{"formula": "HfSbI", "sg": "Pmmn", "xc": "r²SCAN+D4", "crystal density [g/cm^3]": 7.21, "energy above the convex hull of competing phases [meV per atom]": 116, "density of states at the Fermi level [per eV per atom]": 0.13}
{"formula": "NaCu2Se2", "sg": "C2/m", "xc": "r²SCAN+rVV10", "crystal density [g/cm^3]": 4.92, "cohesive energy (E_coh) [eV/atom]": 3.45, "density of states at the Fermi level [per eV per atom]": 0.33}
{"formula": "La2MgGeO6", "sg": "R-3", "xc": "r2SCAN meta-GGA", "crystal density [g/cm^3]": 6.66, "energy above the convex hull of competing phases [meV per atom]": -22, "cohesive energy (E_coh) [eV/atom]": 6.17}
{"formula": "RbPS2F2", "sg": "C2/c", "xc": "r²SCAN+rVV10", "crystal density [g/cm^3]": 2.61, "cohesive energy (E_coh) [eV/atom]": 3.81}
{"formula": "Li2TaN2", "sg": "P-3m1", "xc": "r2SCAN meta-GGA", "crystal density [g/cm^3]": 7.98, "density of states at the Fermi level [per eV per atom]": 0.22}
{"formula": "BiCl2F", "sg": "Cm", "xc": "vdW-DF-cx", "crystal density [g/cm^3]": 4.98, "energy above the convex hull of competing phases [meV per atom]": 28}
{"formula": "NbBeGe", "sg": "P63/mmc", "xc": "r2SCAN meta-GGA", "crystal density [g/cm^3]": 7.09, "cohesive energy (E_coh) [eV/atom]": 4.96, "density of states at the Fermi level [per eV per atom]": 0.371}
{"formula": "LaAsS", "sg": "Pnma", "xc": "r2SCAN meta-GGA", "crystal density [g/cm^3]": 5.60, "cohesive energy (E_coh) [eV/atom]": 5.16}
{"formula": "Sn6SiF16", "sg": "C2/c", "xc": "r²SCAN+rVV10", "crystal density [g/cm^3]": 4.90, "energy above the convex hull of competing phases [meV per atom]": -16, "cohesive energy (E_coh) [eV/atom]": 4.41}
{"formula": "R-Nb2O5", "xc": "r2SCAN meta-GGA", "crystal density [g/cm^3]": 4.50, "energy above the convex hull of competing phases [meV per atom]": 8, "cohesive energy (E_coh) [eV/atom]": 6.75, "observed": "Nb2O5 (monoclinic): density = 4.6 g/cm³; Nb2O5 (phase not stated): cohesive energy = 6.85 eV per atom (atomization enthalpy at 298 K, from measured heats, thermochemical cycle)"}
{"formula": "ScGe2Cl6F", "sg": "P-6m2", "xc": "rev-vdW-DF2", "crystal density [g/cm^3]": 2.74, "energy above the convex hull of competing phases [meV per atom]": 215}
{"formula": "SrGa2P2", "sg": "P63/mmc", "xc": "r²SCAN+rVV10", "crystal density [g/cm^3]": 4.34, "energy above the convex hull of competing phases [meV per atom]": 13, "cohesive energy (E_coh) [eV/atom]": 3.81}